Q: What does PBEsol on HSE06 geometries give for the phosphorus–phosphorus complex (P_Si–P_Si) in beta-trisilicon tetranitride (charge -1, spin 1/2, about C1 symmetry, nucleus: N with 3 Si at 1.72 to 1.74 Å, 3.04 Å from the atom with the most spin) (remark: this charge is never the stable one)?
A: The ¹⁴N isotropic hyperfine coupling constant is 3.83 MHz, the b(¹⁴N) in A∥ = a + 2b is 1.73 MHz, the e²Qq/h (¹⁴N) is -2.27 MHz and the spin density integrated over the atom's Voronoi cell is 0.044 electrons.

Task: estimate the DD-PBE0 on HSE06 geometries result for the nitrogen–nitrogen complex (Nᵢ–Nᵢ) in 4H-carborundum [P6₃mc, #186] (4H polytype, charge +1, spin 1/2, about C1 symmetry, nucleus: N with 2 C at 1.42 to 1.43 Å and 1 Si at 1.67 Å, part of the defect and with the most spin) (remark: this charge is never the stable one).
Answer: ¹⁴N isotropic hyperfine coupling constant 8.75 MHz, b(¹⁴N) in A∥ = a + 2b 12.1 MHz, e²Qq/h (¹⁴N) 3.28 MHz and spin density integrated over the atom's Voronoi cell 0.204 electrons